Calculated properties

intermetallic CsLaHg2Cd2 (P-3m1); a learned potential; ΔE (lowest other structure found in a search minus this crystal, both relaxed by MLIP only): 0.0 meV/atom